Calculated properties

Formula, Space group, Case, Method, Remark, Result
open-framework Si (Si24), Cmcm, "Si vacancy, site 8f at 0 0.03 0.09, in the growth that favours it most", r2SCAN with HSE06 band edges, "In silicon so small a cell misses the pairing of the vacancy's bonds, so +1 comes out stable, which it isn't, and in r2SCAN the levels were 0.4 eV off", ΔEf(q = +1) with the Fermi energy at the VBM 3.75 eV; ΔEf(q = 0) with the Fermi energy at the VBM 3.70 eV; ΔEf(q = -1) with the Fermi energy at the VBM 4.42 eV; ΔEf(q = -2) with the Fermi energy at the VBM 5.64 eV; ΔEf(q = -3) with the Fermi energy at the VBM 7.14 eV
SrTe3O8, P42/m, "Cl on the O site, Wyckoff site 8k, x = 0.19, y = 0.59, z = 0.19, growth conditions minimizing the defect formation energy", r2SCAN with HSE06 band edges, -, ΔEf(q = +1) with the Fermi energy at the VBM 0.02 eV; ΔEf(q = 0) with the Fermi energy at the VBM 2.85 eV; ΔEf(q = -1) with the Fermi energy at the VBM 5.17 eV